DFT results

compound	system	method	remark	result
(101)-oriented alpha-cristobalite SiO2 with 4.9 surface NH2 sites per nm²	band of the rock of CH3 bonded to C (mixed with the rock of CH2 bonded to C and N; the 3rd highest in wavenumber of 3 such; 2 modes per cell) at the reacting site after the step N-H* + Hf(NEtMe)4 → N-Hf(NEtMe)3* + HNEtMe, slab model with a cell area of 1.6 nm²	DFT-PBEsol	not checked against measurements; one of several forms of this termination; the product may have lower forms	infrared intensity per cell for polarization perpendicular to the surface 3.1 km/mol
clean Si(001)-(2×1) surface	band of the antisymmetric Ge-H stretch of GeH2 bonded to two Ge (one mode per cell) at the reacting site after the step Ge2H6(g) → Ge2H5* + H* (at neighbouring atoms of two dimers in one row (bare Si and bare Ge)), slab model with a cell area of 2.4 nm²	r2SCAN+rVV10	not checked against measurements; the product may have lower forms	infrared intensity per cell for polarization perpendicular to the surface 3.4 km/mol
amorphous InGaZnO4 with 6.9 OH per nm²	band of the bend of OH bonded to Ga and In (the higher in wavenumber of 2 such; one mode per cell) at the reacting site after the step O-GaMe2* + H2O → O-GaMe(OH)* + CH4 (earlier: GaMe3 binds at O-H and loses Me as CH4), 1.2 nm² cell	DFT-PBEsol	not checked against measurements; one small patch, and a learned potential made the glass; the product may have lower forms	infrared intensity per cell for polarization perpendicular to the surface 7.3 km/mol
bare monoclinic HfO2(-111)	band of the antisymmetric Hf-O stretch of O bonded to three Hf and Mo (one mode per cell) at the reacting site after the step MoCl5 → MoCl4* + Cl*, 1.3 nm² cell	DFT-PBEsol	not checked against measurements; the product may have lower forms; less sure, as it couples to atoms that were held	infrared intensity per cell for polarization perpendicular to the surface 0.2 km/mol
ruthenium(0001) carrying a quarter monolayer of oxygen in hcp hollows, (2×2)	band of the antisymmetric In-C stretch of CH3 bonded to In (one mode per cell) at the reacting site after the step InMe3 → InMe2* + Me*, slab model with a cell area of 1.0 nm²	rev-vdW-DF2	not checked against measurements; the product may have lower forms	infrared intensity per cell for polarization perpendicular to the surface 0.0 km/mol
(10-10) surface of β-Si3N4 bearing 4.5 NH2 and 4.5 NH per square nanometer	band of the antisymmetric N-H stretch of weakly hydrogen-bonded NH2 bonded to Si (one mode per cell) at the reacting site after the step N-H* + HfCl4 → N-HfCl3* + HCl, slab model with a cell area of 1.3 nm²	DFT-PBEsol	not checked against measurements; the product may have lower forms; rough, from few k-points	in-plane IR intensity per cell (x + y) 210 km/mol